DFT results

Bi3SbSe6 (010) (P21/m), 4.1 Å film
functional: DFT (PBEsol)
electron affinity (EA): 3.82 eV

beryllium selenide (P4/nmm), point defect Vac(Be)^{×}, 64-atom cell
functional: r2SCAN+rVV10
remark: doubtful: the moment doesn't fit the electron count, so bands are partly filled on this k-mesh
theoretical widest band gap in the vicinity of the Fermi level: 2.901 eV
theoretical electronic gap between occupied and empty levels: 0.000 eV
experiment: undoped BeSe (F-43m): band gap = 4.0 eV